First-principles data

r²SCAN gives AgLi2AcBi2 (P-3m1) a formation energy of -0.70 eV/atom.
HSE06+D3(BJ) predicts that MoVTaZrS8 (Pmm2) has a formation energy of -1.23 eV/atom.
PBEsol gives CoCa3O (Pm-3m) a bulk modulus of 51 GPa.
r²SCAN gives Ga3PdSr2 (Fmmm) a density of states within about 0.4 eV of the Fermi level of 0.594 states/eV per atom and an energy relative to the P-6m2 structure of 27.50 meV/atom.
CHGNet 0.3.0 (machine-learned potential) gives Ta2YLaO8 (P2) (+3.6% [010]/[001] shear strain) an energy relative to the unstrained cell of 2.475 meV/atom and a shear stress of 1.660 GPa.
r²SCAN gives RhCo4Ir3 (P4mm) (pressure: 1.5 GPa) a net magnetic moment of 1.13 μB/atom.
r2SCAN+D3(BJ) gives ordered GaTe0.5S0.5 (P-3m1) (P-3m1 atomic arrangement with 0% mixed pairs) a volume of 25.7 Å³/atom.
PBEsol predicts that In3AsSb2 (P-3m1) (P3m1 order with 17% unlike pairs) (remark: doubtful: a label or description may not fit the structure that was computed) has a density of states within about 0.4 eV of the Fermi level of 0.526 states/eV per atom and an energy relative to the P-3m1 order with 33% unlike pairs of 0.412 meV/atom.
TASK predicts that Ga2CoMgCa (P4/mmm) has a density of states within about 0.2 eV of the Fermi level of 0.221 states/eV per atom, a spin polarisation near the Fermi level of 65.30 % and a largest spin moment on one atom of 0.925 μB.
PBEsol predicts that AlCsSe2 (Immm) (pressure: 8 GPa) has an onset of strong absorption (10 per μm) of 3.378 eV, a reflectance at 589 nm of 21.37 %, a refractive index at 589 nm of 2.719, an extinction coefficient at 589 nm of 0.000, a refractive index at 193 nm of 2.400 and an extinction coefficient at 193 nm of 2.212.
r²SCAN predicts that AlGaPAs (Pmm2) has a lattice constant a of 3.937 Å, a lattice constant b of 3.937 Å, a lattice constant c of 5.565 Å, a density of 3.901 g/cm³ and a mean distance to the nearest neighbour of 2.396 Å.
LDA predicts that ZnHg2SeTe2 (P3m1) has a computed band gap of 0.00 eV.
DD-PBE0 predicts that KNbO3 (potassium metaniobate) (Pm-3m) (+2% [001] uniaxial strain) has a computed band gap of 2.66 eV.
HSE06 gives Ga4AlP3As2 (Imm2) a computed band gap of 2.00 eV.
PBEsol gives Co3Cr (Pm-3m) a bulk modulus of 294 GPa.
MACE-MPA-0 (machine-learned potential) gives NiCo4Ir (P3m1) a bulk modulus of 224 GPa.
r²SCAN gives Pb3GeSn2 (P3m1) a density of states within about 0.4 eV of the Fermi level of 0.238 states/eV per atom.
SevenNet-l3i5 (machine-learned potential) gives CoRu7 (Fm-3m) a volume of 13.6 Å³/atom.
HSE06 predicts that AlBP2 (R3m) has a computed band gap of 1.36 eV.
SOGGA predicts that HfZr2Pt4Ge2Si2 (Immm) has a computed band gap of 0.00 eV.
BEEF-vdW gives C2H12F6N2Si (bis(methylammonium) hexafluorosilicate) (C2/c) a mean electron effective mass of 1.03 m_e.
vdW-DF predicts that Ti2Si2O7 (C2/m) (uniaxially strained by +2.25% along [010], zero transverse strain) has a net magnetic moment of 0.18 μB/atom.
PET-MAD-S 1.6 (machine-learned potential) predicts that PbSi7C3Ge5 (R3m) has a lowest optical phonon at the zone centre (negative if imaginary) of 33.16 cm⁻¹.
BEEF-vdW gives Ba6NiAu (P-31c) a volume of 51.5 Å³/atom.